Q: What does DFT-r2SCAN give for Co<sub>90</sub>Hf<sub>10</sub> amorphous alloy (at.%) (remark: a learned potential made the glass; the density missed its lab check)?
A: The modulus of elasticity in tension is 123.329 GPa, the mean coordination by solid-angle shells is 12.460 and the mean bond length by solid-angle shells is 2.564 Å.

Q: What does r²SCAN with spin–orbit coupling give for Mn<sub>2</sub>PS<sub>6</sub> (P-31m, No. 162)?
A: The magnetic anisotropy constant K is -0.13 MJ/m³ and the anisotropy energy E<sub>ani</sub> is -0.067 meV per magnetic atom.

Task: estimate the DFT-r2SCAN result for the 197Au Mössbauer spectrum of La3AuSi3 (Imm2).
Answer: quadrupole splitting (QS) at the Au site 3.86 mm/s, electric field gradient V<sub>zz</sub> at Au 36.4 ×10²¹ V/m² and asymmetry parameter η of the Au EFG tensor 0.01

Q: What does DFT-r2SCAN give for the 193Ir Mössbauer spectrum of BaRhIrZn (R3m)?
A: The quadrupole splitting (QS) at the Ir site is 2.28 mm/s, the electric field gradient V<sub>zz</sub> at Ir is 14.8 ×10²¹ V/m² and the asymmetry parameter η of the Ir EFG tensor is 0.00.

Q: What does DFT-r2SCAN give for Ag<sub>2</sub>AuZn (P4/mmm, No. 123)?
A: The electric field gradient V<sub>zz</sub> at Au is -8.50 ×10²¹ V/m², the asymmetry parameter η of the Au EFG tensor is 0.00, the magnitude of the Au quadrupole coupling constant is 112 MHz and the highest-frequency Au NQR line is 56.2 MHz.

Q: What does r²SCAN with HSE06 band edges give for the Sc self-interstitial in perovskite yttrium orthoscandate (under the most favorable growth conditions for the defect)?
A: The formation energy for E<sub>F</sub> in the middle of the band gap is 1.17 eV.

Task: estimate the HSE06 with spin–orbit coupling result for conduction-band electrons in hexagonal copper(II) sulphide.
Answer: thermoelectric power at 600 K and a carrier density of 1e+20 cm⁻³ 9 μV K⁻¹

Task: estimate the r²SCAN with spin–orbit coupling result for V<sub>6</sub>Cr<sub>5</sub>Ru (Immm, No. 71).
Answer: Ru orbital magnetic moment (spin quantization axis along b) 0.019 μB and local orbital moment on Ru for spin quantisation along the c axis 0.019 μB

Q: What does DFT-r2SCAN give for CaIrGaAl (C2/m, No. 12)?
A: The magnitude of the Ir quadrupole coupling constant is 269 MHz and the highest-frequency Ir NQR line is 136 MHz.

Q: What does r²SCAN+rVV10 give for the Mössbauer signal from 197Au nuclei in Ba<sub>6</sub>AuBi<sub>2</sub>I<sub>3</sub> (C2/m, No. 12)?
A: The quadrupole splitting (QS) at the Au site is 4.93 mm/s, the electric field gradient V<sub>zz</sub> at Au is 46.3 ×10²¹ V/m² and the asymmetry parameter η of the Au EFG tensor is 0.13.

Q: What does DFT-r2SCAN give for the Mössbauer signal from 193Ir nuclei in La<sub>2</sub>NiIrO<sub>6</sub> (P-1, No. 2)?
A: The quadrupole splitting (QS) at the Ir site is -4.59 mm/s, the electric field gradient V<sub>zz</sub> at Ir is -29.4 ×10²¹ V/m² and the asymmetry parameter η of the Ir EFG tensor is 0.25.

Q: What does r²SCAN+rVV10 with HSE06 band edges give for Pm-3m SrMnO3(100) on P-4m2 Ga2AsP(001) [zincblende (100)] (remark: this method missed its lab check)?
A: The barrier height for holes going from SrMnO<sub>3</sub> to Ga<sub>2</sub>AsP is -0.76 eV and the barrier height for electrons going from Ga<sub>2</sub>AsP to SrMnO<sub>3</sub> is -0.57 eV.

Q: What does DFT-r2SCAN give for V<sub>3</sub>Co<sub>2</sub>Pt<sub>2</sub> (Cmmm, No. 65)?
A: The vanadium 3d density of states at the Fermi energy per eV per vanadium atom is 0.96, the cobalt 3d density of states at the Fermi energy per eV per cobalt atom is 0.72 and the platinum 5d density of states at the Fermi energy per eV per platinum atom is 0.24.

Q: What does DFT-r2SCAN give for rubidium hexafluoroiridate(V) (R-3m, No. 166)?
A: The electric field gradient V<sub>zz</sub> at Ir is -50.1 ×10²¹ V/m², the asymmetry parameter η of the Ir EFG tensor is 0.00, the magnitude of the Ir quadrupole coupling constant is 989 MHz and the highest-frequency Ir NQR line is 495 MHz.

Task: estimate the r²SCAN+rVV10 result for Cs2Au2Se3 (C2/c).
Answer: magnitude of the Au quadrupole coupling constant 675 MHz and highest-frequency Au NQR line 338 MHz

Q: What does DFT-r2SCAN give for α-quartz-type aluminium orthophosphate (600 K)?
A: The frequency below which phonons contribute 50% of κ<sub>L</sub> is 75 1/cm and the frequency below which phonons contribute 90% of κ<sub>L</sub> is 332 1/cm.

Task: estimate the HSE06 with spin–orbit coupling result for Ag<sub>3</sub>InAl<sub>2</sub>Se<sub>6</sub> (I-4, No. 82).
Answer: Seebeck coefficient α at 900 K without doping -822 μV K⁻¹

Task: estimate the r²SCAN+rVV10 with HSE06 band edges result for the cubic PbSe(110)/ferroelectric orthorhombic ZrO<sub>2</sub>(110) heterojunction (remark: this method missed its lab check).
Answer: barrier height for electrons going from ZrO<sub>2</sub> to PbSe -2.33 eV

Task: estimate the DFT-r2SCAN result for YBiRuO<sub>6</sub> (P-31c, No. 163).
Answer: stiffness constant D in the magnon dispersion E = Dq² 338 meV Å² and exchange constant A 2.4 pJ/m

Task: estimate the DFT-r2SCAN result for Dy<sub>3</sub>Co<sub>11</sub>B<sub>4</sub> (P6/mmm, No. 191).
Answer: degree of spin polarisation at the Fermi energy in per cent (4f moments omitted) -36

Task: estimate the DFT-HSE06 result for a Gd atom occupying a Cu lattice site in kesterite-type Cu<sub>2</sub>ZnGeTe<sub>4</sub> (Wyckoff 2c, x = 0, y = 0.5, z = 0.25) (remark: further charges may be stable; 4f levels left out).
Answer: transition level (+2/0) above E<sub>v</sub> 0.15 eV and transition level (+2/0) below E<sub>c</sub> 0.39 eV

Task: estimate the r²SCAN with HSE06 band edges result for a K atom occupying a Ba lattice site in barium metaniobate (Pbam, No. 55) (under the most favorable growth conditions for the defect).
Answer: formation energy for E<sub>F</sub> in the middle of the band gap 0.24 eV

Q: What does DFT-HSE06 give for a Si-site vacancy in SiAs<sub>4</sub>Se<sub>8</sub> (F-43m, No. 216) (remark: further charges may be stable)?
A: The transition level (+2/0) above E<sub>v</sub> is 0.04 eV, the transition level (+2/0) below E<sub>c</sub> is 0.99 eV, the transition level (0/-4) above E<sub>v</sub> is 0.52 eV and the transition level (0/-4) below E<sub>c</sub> is 0.51 eV.

Task: estimate the r²SCAN with spin–orbit coupling result for CuSnSbSe<sub>3</sub> (P2<sub>1</sub>/m, No. 11) (remark: The undoped crystal's own electrons and holes change the coefficient by 10 μV/K or more up to 10¹⁹ per cm³ at 600 K and up to 10²⁰ at 900 K, and the second set's often at heavier doping and lower temperature too. Those values, of which some even have their sign reversed, hang on the gap, and on giving electrons and holes the same relaxation time. r2SCAN usually makes a gap too narrow. HSE06 gives these bands a gap of 0.66 eV).
Answer: 300 K undoped thermopower along the axis of third-highest σ -191 μV K⁻¹

Q: What does r²SCAN+U give for CuHgNiF<sub>6</sub> (P4<sub>2</sub>nm, No. 102)?
A: The electric field gradient V<sub>zz</sub> at Hg is -15.4 ×10²¹ V/m² and the asymmetry parameter η of the Hg EFG tensor is 0.87.

Q: What does DFT-r2SCAN give for Zn<sub>3</sub>Al<sub>2</sub>S<sub>6</sub> (R3, No. 146)?
A: The polaron-renormalised hole mass is 2.5 m_e.

Q: What does DFT-r2SCAN give for CrMnPt<sub>2</sub> (Pmmm, No. 47)?
A: The electric field gradient V<sub>zz</sub> at Pt is 7.37 ×10²¹ V/m² and the asymmetry parameter η of the Pt EFG tensor is 0.07.

Q: What does DFT-r2SCAN give for the Mössbauer signal from 189Os nuclei in NaCuOsO<sub>5</sub> (C2/c, No. 15)?
A: The osmium nuclear quadrupole coupling e²Qq is 26.61 mm/s, the electric field gradient V<sub>zz</sub> at Os is 37.4 ×10²¹ V/m² and the asymmetry parameter η of the Os EFG tensor is 0.19.

Task: estimate the r²SCAN+rVV10 shifted to the HSE06 gap result for C11H17Br2InN4OS (P-1).
Answer: V-number 4.2

Q: What does r²SCAN with spin–orbit coupling give for Hf<sub>2</sub>FePd (P4/mmm, No. 123)?
A: The magnetic anisotropy constant K is 0.093 MJ/m³ and the anisotropy energy E<sub>ani</sub> is 0.040 meV per magnetic atom.

Task: estimate the r²SCAN+rVV10 result for the Mössbauer signal from 197Au nuclei in Ba<sub>2</sub>PdAuSb<sub>2</sub> (P-6m2, No. 187).
Answer: quadrupole splitting (QS) at the Au site 3.99 mm/s, electric field gradient V<sub>zz</sub> at Au 37.6 ×10²¹ V/m² and asymmetry parameter η of the Au EFG tensor 0.00

Q: What does DFT-r2SCAN give for LaHg2 (P6/mmm)?
A: The magnitude of the Hg quadrupole coupling constant is 291 MHz and the highest-frequency Hg NQR line is 146 MHz.